Computed values

amorphous SiO2 with a surface Si-CH3 density of 4.1 nm⁻², etch step (*O)3Si(CH3) + HF(g) + HF(g) → (*O)2SiF(CH3) + *OH + HF(g) (HF breaking the Si-O back bond, with a second HF as the proton's relay), reaction site: Si, initial bonds to O: 1.62, 1.64 and 1.67 Å, to C: 1.85 Å, bond broken: 1.62 Å, cell area: 1.45 nm²
functional: HSE06-D3(BJ)//r²SCAN+rVV10
remark: not checked against measurements; one patch of a glass that a learned potential made; one site of one small amorphous model
co-adsorption energy of both molecules before reaction (negative if bound): -0.84 eV
reaction energy (from the separated reactants to the separated products, at the best site found): -2.06 eV